Simulation summary

1. thermal ALD of Rh on Rh(111) from Rh(acac)(CO)2, then NH3, then H2, doses: 10 Pa for 2 s then 100 Pa for 10 s then 100 Pa for 10 s, with 5 s purges, acac: acetylacetonate: a mean-field microkinetic model on rev-vdW-DF2 (worse than guessing on published processes) (remark: this model missed its lab check; the model has no sink for the precursor's carbon, so any that stays limits growth; saturation is unsure, as dense layers rebuild the surface; no growth of Rh; that may be false, as this functional puts deposition too far uphill) net areal density of Rh atoms added per cycle at 100 °C 0.028 atoms/nm²
2. thermal ALD of RhSi on Si-terminated MnP-type RhSi(011) (axes b < a < c) from Rh(C2H4)2Cp, then SiCl4, then H2, doses: 10 Pa for 2 s then 100 Pa for 10 s then 100 Pa for 10 s, with 5 s purges: a mean-field microkinetic model on RPBE//rev-vdW-DF2 (worse than guessing on published processes) (remark: this model missed its lab check; the model has no sink for the precursor's carbon, so any that stays limits growth; no growth of RhSi; that may be false, as this functional puts deposition too far uphill) net areal density of Rh atoms added per cycle at 400 °C 0.00 atoms/nm², net areal density of Si atoms added per cycle at 400 °C 0.00 atoms/nm²